| Formula | Symmetry | Case | Functional | Result |
|---|---|---|---|---|
| Cu3Sn | No. 194 | Ag dopant on a Cu site (Ag_Cu), 1/18 substitution | DFT (PBEsol) | unit-cell edge length a 5.502 Å; unit-cell edge length c 4.288 Å; ⟨d⟩ from the doped site to its 12 NNs 2.748 Å; per-atom volume change ΔV/V0 1.909 % |
| Ge3Si | No. 156 | Al dopant on a Ge site (Al_Ge) (site 6 of 9), 1/27 substitution | DFT (r2SCAN) | substitution energy 0.4 eV |
| Al5PAs4 | No. 8 | - | DFT (r2SCAN) | calculated widest gap in the density of states around EF 1.797 eV; calculated gap between the highest occupied and lowest unoccupied levels 1.797 eV |
| BaSrTi2O6 | Imm2 | - | MACE-MPA-0 (machine-learned potential) | ΔE_mix vs. Amm2 BaTiO3 and Amm2 SrTiO3 7.947 meV/atom |